A Zn atom (bonded to 3 O; to 4 O without the defect; 3.63 Å from the defect) at interstitial H (charge -1; as a hydroxyl; nearest metals Zn at 2.5 Å, Zn at 2.6 Å, Ga at 2.7 Å, Zn at 2.7 Å and Ga at 2.7 Å) in a-Ga-Zn-O (cation ratio Ga:Zn = 1:2) was studied in LAK on r2SCAN geometries (remark: such values missed their lab check; a learned potential made the glass; metals trap two of the electrons, and in HSE06 such forms are almost never as stable as charge +1; includes a lasting rearrangement of the glass; the sign means little, as η is near 1), where its electric quadrupole interaction constant C_Q(⁶⁷Zn) equals 39.4 MHz.
Within LAK on r2SCAN geometries, a Zn atom (bonded to 4 O; 3.07 Å from the defect) at an O vacancy holding one H (charge -1; as H on metal; the missing O was bonded to 1 In and 3 Zn; nearest metals Zn at 1.9 Å, Zn at 2.0 Å, Zn at 2.1 Å, In at 2.2 Å and Zn at 3.1 Å) in a-In-Zn-O (cation ratio In:Zn = 1:3) (remark: such values missed their lab check; a learned potential made the glass; it may ionize in a larger cell; metals trap two of the electrons, and in HSE06 such forms are almost never as stable as charge +1) is found to have an electric quadrupole interaction constant C_Q(⁶⁷Zn) of 11.0 MHz.
A Zn atom (bonded to 4 O at 1.94 to 2.01 Å) in amorphous Ga-Zn oxide (Ga:Zn = 1:1) (defect-free, quenched sample 7) was studied in HSE06 on r2SCAN geometries (remark: such values missed their lab check; a learned potential made the glass), where its electric quadrupole interaction constant C_Q(⁶⁷Zn) equals 11.6 MHz.
Within HSE06 on r2SCAN geometries, a Zn atom (bonded to 4 O; 3.85 Å from the defect) at an O vacancy (charge 0; the missing O was bonded to 4 Zn; nearest metals Zn at 1.6 Å, Zn at 1.7 Å, Zn at 1.9 Å, Zn at 2.4 Å and Zn at 3.1 Å) in a-Ga-Zn-O (cation ratio Ga:Zn = 1:5) (remark: such values missed their lab check; a learned potential made the glass) is found to have an electric quadrupole interaction constant C_Q(⁶⁷Zn) of -14.2 MHz.